Computed values

1. Li3LaBi2 (P-3m1): r²SCAN+rVV10 net magnetization 0.00 μ_B/atom
2. CaY3Pd4 (Im-3m): DFT (r2SCAN) net magnetization 0.00 μ_B/atom
3. cesium perrhenate (CsReO4) (I41/a): DFT (r2SCAN) net magnetization 0.00 μ_B/atom
4. MgCdTi2O6 (R3): hybrid DFT (HSE06) net magnetization 0.00 μ_B/atom
5. lithium aluminum sulfate (LiAl(SO4)2) (C2/m): DFT (r2SCAN) net magnetization 0.00 μ_B/atom
6. Li3NbO4 (Cmcm): r²SCAN+rVV10 net magnetization 0.00 μ_B/atom
7. Ac4SbTe7 (P-4m2): r²SCAN+rVV10 net magnetization 0.00 μ_B/atom
8. LuHSe (P-6m2): DFT (r2SCAN) net magnetization 0.00 μ_B/atom
9. Li3Ge4Br11 (P-1): r²SCAN+rVV10 net magnetization 0.00 μ_B/atom
10. Cu9S5 (R-3m): r²SCAN+rVV10 net magnetization 0.00 μ_B/atom
11. zircon-type lutetium orthovanadate (I41/amd): DFT (r2SCAN) net magnetization 0.00 μ_B/atom
12. HfTiTc (I4mm): DFT (PBEsol) net magnetization 0.00 μ_B/atom